DFT results

| compound | space group | theory | remark | result |
|---|---|---|---|---|
| InAl₃Sb₃As | #156 | BEEF-vdW | - | volume 30.3 Å³/atom |
| Mn₂C | #140 | PBEsol+SOC | - | net magnetic moment μ 0.35 μ_B/atom |
| Sn₂S₂SeTe | #156 | r2SCAN+rVV10 | without LO-TO splitting | highest optical phonon frequency at Γ 317 cm-1 |
| K₂Zn₂STe₂ | #12 | r²SCAN | - | direction-averaged optical dielectric constant 5.247; long-wavelength refractive index n∞ averaged over polarisation directions 2.291 |